Simulation summary

HSE06 run on Sr2Cu2CoO2Se2 [I4/mmm], Mg substituting for Cu, 1 in 8 finished: net spin moment of the cell = 11 μB, largest spin moment on one atom = 2.593 μB